Simulation summary

Formula, Symmetry, Method, Cell volume per atom [Å3/atom]
Cu2HgSnS4, "Pmn21, orthorhombic", SevenNet-0 (machine-learned potential), 21.9